| formula | symmetry | case | experimental value | method | remark | result |
|---|---|---|---|---|---|---|
| Cu2BaSi | P63/mmc, hexagonal | - | - | HSE06 hybrid DFT | - | DOS within ~0.2 eV of EF 0.285 states/eV per atom |
| Sn2Cu | R-3m, rhombohedral | constrained to the AuSn2 lattice | - | rMS-RPBEl | - | DOS within ~0.2 eV of EF 0.486 states/eV per atom |
| ordered SrTe0.25Se0.75 | R-3m, rhombohedral | - | - | PET-OMat-S+D3(BJ) (machine-learned potential) | - | atomic volume 31.6 A^3/atom |
| Nb4WMo | P-3m1 | - | - | HSE06 hybrid DFT | without LO-TO splitting | highest optical phonon frequency at Γ 252 cm-1 |
| Ga3In2BSb6 | Pmm2, orthorhombic | - | - | GGA-PBEsol | without LO-TO splitting | highest optical phonon frequency at Γ 445 cm-1 |
| MoKCs2BrF5 | I4mm, tetragonal | - | - | HSEsol | - | VRH shear modulus G 8.56 GPa; E_Hill 22.54 GPa; highest Gamma-point phonon wavenumber of the calculated cell 495.6 cm-1; largest local spin magnetic moment μ_spin 1.936 μB; Poisson's ratio (Voigt–Reuss–Hill average) 0.316; longitudinal sound velocity vl (polycrystalline) 2.786 km/s |
| AuScBa2O4 | P4/mmm, tetragonal | - | - | GGA-PBEsol | - | calculated VBM–CBM gap 1.85 eV |
| MoCa3O6 | R3, rhombohedral | - | - | HSE06 hybrid DFT | doubtful: it includes the strain energy of another functional's geometry | ΔEf -2.70 eV per atom |
| SeO2 | P42/mbc, tetragonal | - | - | r²SCAN+D4 | - | calculated VBM–CBM gap 4.05 eV |
| In9Mo2Nb | Fmmm, orthorhombic | - | - | r²SCAN+D3(BJ)-ATM | - | net spin moment 0.15 μB per atom |
| GaS | Pnnm, orthorhombic | uniaxial ε_[100] = +2%, ε⊥ = 0 | unstrained GaS (P63/mmc): band gap 2.5 eV | RS-DDH | - | calculated VBM–CBM gap 2.67 eV |
| Zr4Pt2CN | P-3m1 | - | - | HSE06 hybrid DFT | - | ΔEf -1.11 eV per atom |
| B1 AlN | - | (001)-plane biaxial strain: +1.2% | unstrained AlN (2H, P63mc): band gap 6.2 eV (direct) | HSE06 hybrid DFT | - | calculated VBM–CBM gap 5.77 eV |
| Cu5As | Cmmm, orthorhombic | - | - | GGA-PBEsol | - | Debye temperature (elastic) 330.9 K |
| Hf3Sn | Pm-3m | - | - | HISS | - | atomic volume 21.7 A^3/atom |
| Y2SiGe | Amm2 | - | - | GGA-PBEsol | - | atomic volume 21.5 A^3/atom |